{"formula": "tetragonal P42/nmc HfO2", "case": "in-plane cell vectors of the polar phase's (111) plane scaled by +1% biaxial strain, own orientation of lowest energy", "xc": "HSE06 on r2SCAN+rVV10 geometries", "remark": "the same calculation in r2SCAN+rVV10 missed its lab check", "film energy relative to the polar orthorhombic phase (Pca2_1) film [meV per formula unit]": 76.3}
{"formula": "Al2O3 on SiO2 (both amorphous)", "case": "Al atom (bonded to 4 O at 1.71 to 1.81 Å; 3.6 Å from the defect's centre; 0.3 Å into the amorphous Al2O3 from the interface) at interstitial H (charge -1; 1.5 Å into the amorphous Al2O3 from the interface) in a stack", "xc": "PBEsol ΔSCF on HSE06 geometries", "remark": "atoms' shifts narrowly missed their lab check; one small model of the interface; the frozen core made Al's shifts 12% off in test molecules", "Al 2p binding energy shift relative to the average inside the defect-free amorphous Al2O3 [eV]": -0.47, "Al 2p ΔBE (initial-state part, ref. mean BE inside a-Al2O3 without the defect) [eV]": -0.67, "final-state contribution to the Al 2p core-level shift relative to the mean line inside defect-free amorphous Al2O3 [eV]": 0.20}
{"formula": "gas-phase reaction B(NiPr2)3 → B(NiPr2)2 + NiPr2", "xc": "r2SCAN-D4//PBE0-D3(BJ)", "remark": "not checked against measurements", "bond dissociation enthalpy (BDE) at 298 K [kJ mol⁻¹]": 349.9}
{"formula": "O2 interstitial in amorphous In-Zn oxide with a cation ratio of In:Zn = 5:1", "case": "charge 0, as a triplet O2 molecule, with O bonded to In at 2.65 Å, and O bonded to In at 2.54 Å", "xc": "r²SCAN", "remark": "a learned potential made the glass", "bond distance R_O–O [Å]": 1.224, "maximum harmonic wavenumber ν̃_max of the defect atoms, host held fixed [1/cm]": 1419, "average net Bader charge on that O [e]": -0.12}
{"formula": "amorphous SiO2 with 4.1 OH/nm²", "case": "trimethoxy(phenyl)silane adsorbed, supercell area of 1.45 nm²", "xc": "transition-state theory on optB88-vdW//r2SCAN+rVV10", "remark": "not checked against measurements; one patch of a glass that a learned potential made; the slab has a lower form", "Arrhenius Ea for molecular desorption at 250 °C [eV]": 1.66, "log10 k_des (k_des in s⁻¹) for desorption of the intact molecule at 150 °C": 0.3, "log10 k_des (k_des in s⁻¹) for desorption of the intact molecule at 250 °C": 4.1, "log10 k_des (k_des in s⁻¹) for desorption of the intact molecule at 350 °C": 6.6, "log10 k_des (k_des in s⁻¹) for desorption of the intact molecule at 450 °C": 8.4}
{"formula": "the reaction CH3CH* → CH3C* + H* on Al/Rh-terminated RhAl(110)", "xc": "harmonic transition-state theory on r2SCAN+rVV10//rev-vdW-DF2", "remark": "the same calculation in rev-vdW-DF2 missed its lab check on barriers", "log10 of the forward rate coefficient in s⁻¹ at 200 °C": 7.9, "log10 of the forward rate coefficient in s⁻¹ at 300 °C": 8.9, "log10 of the forward rate coefficient in s⁻¹ at 400 °C": 9.5, "log10 of the reverse reaction rate per site in s⁻¹ at unit coverages and 300 °C": 4.8}
{"formula": "amorphous form of InGaZnO4", "case": "O atom (neighbours Ga at 1.83 Å (which has 4 O), In at 2.07 Å (6 O), In at 2.13 Å (6 O)), quenched configuration 8, free of defects, after an energy-lowering rearrangement, broadening width 1 eV, measured ZnO peak used as the energy calibration standard", "xc": "LAK with a full core hole on r2SCAN geometries", "remark": "not checked against measurements; a learned potential made the glass", "X-ray absorption cross-section σ at O K-edge peak 1 of 3 [Mb]": 0.73, "O K-edge absorption cross section at the 2nd of 3 peaks [Mb]": 0.78, "photoabsorption cross-section σ at the 3rd of 3 O K-edge peaks [Mb]": 0.88}
{"formula": "bare (110) face of molybdenum", "case": "bis(acetylacetonato)dioxomolybdenum adsorbed on a full inhibitor layer of (dimethylamino)trimethylsilane (bound by SiMe3(NMe2) → SiC5H14N* + ½ H2; 2.0 per nm²), supercell area of 1.54 nm²", "xc": "rev-vdW-DF2//r2SCAN+rVV10", "remark": "not checked against measurements; the inhibitors move aside, over an unknown barrier", "energy change on adsorption of the intact molecule (negative if bound) [eV]": -2.88}
{"formula": "amorphous oxide of Ga and Zn in the atomic ratio 5:1", "case": "O atom (neighbours Ga at 1.84 Å (which has 4 O), Ga at 1.88 Å (4 O), Ga at 1.90 Å (5 O); 2.46 Å from the defect) at interstitial H (charge -1; as H on metal; nearest metals Ga at 1.6 Å, Ga at 2.1 Å, Ga at 3.0 Å, Ga at 3.1 Å and Zn at 3.3 Å)", "xc": "r²SCAN", "remark": "such values missed their lab check; a learned potential made the glass; usually not the lowest form at this charge; includes a lasting rearrangement of the glass", "¹⁷O quadrupolar coupling constant C_Q [MHz]": 5.70, "asymmetry parameter η of the electric field gradient tensor": 0.31}
{"formula": "F-43m 3C-SiC with 1.56% As occupancy of the Si site (7.6×10²⁰ cm⁻³)", "case": "periodic neutral impurities, r2SCAN lattice of the undoped host", "xc": "r²SCAN", "remark": "not checked against measurements", "Δ(EF − E_CBM) on switching on spin-orbit coupling for the pristine host in the rigid-band approximation (RBA) at the same n-type carrier density [eV]": 0.000}
{"formula": "AuIn2", "sg": "Fm-3m", "xc": "LAK", "remark": "not checked against measurements", "resistivity–mean free path product, constant-λ approximation [×10⁻¹⁶ Ω m²]": 11.4}
{"formula": "substitutional F on the O site in amorphous Ga-Zn-O (Ga:Zn = 1:1)", "case": "O site, originally CN = 3 with r(O–Ga) = 1.84, 1.89 Å and r(O–Zn) = 1.91 Å, EC − EF = 0, w.r.t. ½F2 and ½O2", "xc": "DD-PBE0", "remark": "a learned potential made the glass; not checked against measurements; one site in one model; includes a lasting rearrangement of the glass", "ΔEf (charge +1) [eV]": 0.50, "ΔEf (charge -1) [eV]": -0.35}
{"formula": "the second intermediate in the aqueous cleavage of the Zr-O bond of Zr(OH)3-OSi(OH)3 (a cluster model of a silicate of Zr) by F⁻", "case": "3 further explicit waters, etchant at 1 mol/L, a path on which the metal first binds the new group; at this point: with the bond whole and a new group other than water on the metal", "xc": "B3LYP-D4/C-PCM", "Zr–O distance to the leaving group [Å]": 2.409, "length of the new Zr-F bond [Å]": 2.032, "entering group–reaction centre–leaving group bond angle [deg]": 84}
{"formula": "bare (0001) face of ruthenium", "case": "reaction NiCp2 → Ni(C5H5)* + C5H5* (NiCp2 = bis(cyclopentadienyl)nickel), supercell area of 1.01 nm²", "xc": "rev-vdW-DF2//r2SCAN+rVV10", "remark": "r2SCAN+rVV10 missed its lab check on barriers; a higher saddle may lie on the way; crowded by its periodic images", "transition-state level, with the zero of energy at the separated reactants [eV]": -3.54}
{"formula": "substrate-free ZrO2 film 3 cation layers thick, cut parallel to the (011) plane of the monoclinic P21/c crystal", "case": "adsorbate-free", "xc": "r2SCAN+rVV10", "remark": "the same calculation in HSE06 missed its lab check; the k-mesh can miss a band edge", "ionization energy (IE) from the bulk VBM to the higher of the two faces' vacuum levels [eV]": 7.08, "bulk-based ionization potential (IP) of the surface with lower E_vac [eV]": 6.43}
{"formula": "wz-Al0.75Sc0.25N:Ca,Ti with 8.33% Ca and 8.33% Ti as percentages of all cation sites", "case": "fully relaxed, single Al28Sc12Ti4Ca4N48 SQS", "xc": "r²SCAN", "remark": "the same calculation in r2SCAN+rVV10 missed its lab check", "kt² [%]": 16.9}
{"formula": "the reaction SiH3N(CH3)2* → SiH2N(CH3)2* + H* on Si-terminated tetragonal MoSi2(112) precovered with 12.1 O per nm²", "case": "1.24 nm² cell", "xc": "harmonic transition-state theory on optB88-vdW//rev-vdW-DF2", "remark": "the same calculation in rev-vdW-DF2 missed its lab check on clean surfaces' barriers; the surface itself rearranges; the layer has a lower arrangement that the search missed; may include a further rebuilding of the surface; may be too fast, as any rise to the separated fragments isn't counted", "log10 of the forward rate coefficient in s⁻¹ at 200 °C": -0.9, "log10 of the forward rate coefficient in s⁻¹ at 300 °C": 1.6, "log10 of the forward rate coefficient in s⁻¹ at 400 °C": 3.4}
{"formula": "surface reaction SiH3SiH2SiH2(a) → SiH3SiH2(a) + SiH2(a) over Ni-terminated Ni2Si(100) (δ phase, axes b < a < c)", "xc": "RPBE//rev-vdW-DF2", "remark": "an adsorbate has partly split; only an estimate, as no saddle converged", "forward activation barrier from the adsorbed reactant [eV]": 0.76}
{"formula": "adsorbate-free Ir (111) facet", "case": "O atom (bonded to H and C, and to Ir of the surface) of intact adsorbed EtOH, adsorbate coverage of 0.98 per nm²", "xc": "r2SCAN+rVV10", "length of the O–H bond [Å]": 0.97, "length of the O–C bond [Å]": 1.46, "adsorbate–substrate bond distance d(O–Ir) [Å]": 2.24, "perpendicular height above the outermost heavy atom of the adsorbate-free substrate [Å]": 2.3}
{"formula": "N in place of one Si atom 3.0 Å below the Si-terminated NiSi2(111) surface", "case": "N relaxes off the site", "xc": "rev-vdW-DF2", "N height above the topmost atoms of the clean surface [Å]": -0.99, "Δr(N) relative to the lattice site [Å]": 2.36, "d_min(N–Si) [Å]": 1.76, "d_min(N–Ni) [Å]": 1.94, "Bader charge on N [e]": -2.05, "maximum relaxation distance of any host atom [Å]": 0.79}
{"formula": "Si–O bond cleavage in the silicon oxynitride cluster model Si(NH2)3-OSiH3 by HF together with H3O⁺ in aqueous solution", "case": "3 more waters included explicitly, 1 mol dm⁻³ etchant with its components already associated, proceeds associatively", "xc": "r2SCAN-D4/SMD//B3LYP-D4", "remark": "this method missed its lab check", "ΔG(separated reactants → reactant complex) at 25 °C [kJ mol⁻¹]": -34.8, "free energy of TS1 with respect to the isolated reactants at 25 °C (Si–F formation with 2 H transfers) [kJ mol⁻¹]": -22.1, "ΔG of the first intermediate (adduct) vs. separated reactants at 25 °C [kJ mol⁻¹]": -67.7, "G_rel of intermediate 2 (adduct, 25 °C, reference: reactants at infinite separation) [kJ mol⁻¹]": -111.3, "free energy of the Si–O bond-forming transition state TS3 relative to the isolated reactants at 25 °C [kJ mol⁻¹]": -76.3, "relative Gibbs energy of intermediate 3 (adduct, 25 °C, separated reactants = 0) [kJ mol⁻¹]": -108.0}
{"formula": "gas-phase dissociative electron attachment e⁻ + BCpCl2 → BCpCl⁻ + Cl", "xc": "PBE0-D3(BJ)//ωB97X-D3(BJ)", "remark": "not checked against measurements", "0 K thermochemical threshold energy [eV]": 3.25}
{"formula": "hexafluoroacetylacetone (enol) adsorbed on bare β-Ga2O3(010)", "case": "coverage 0.73 per nm², reacted: split into C5HO2F6 (on Ga and O) and H (on O), 1 O-H bond opened", "xc": "ωB97M-V//r2SCAN+rVV10", "remark": "not checked against measurements; the surface is metastable, as it has a lower form; other products may be lower", "reactive adsorption energy relative to the gas-phase molecule (negative = exothermic) [eV]": -3.41}
{"formula": "diamond cubic Si", "case": "interstitial Cd, charge +1, spin 1/2, about Td symmetry, nucleus: Si with 4 Si at 2.34 to 2.35 Å, 4.88 Å from the atom with the most spin, mean of 4 alike", "xc": "PBEsol on HSE06 geometries", "remark": "this charge is never the stable one; probably depends on the cell's size", "atomic spin population (Voronoi partitioning) [electrons]": 0.035}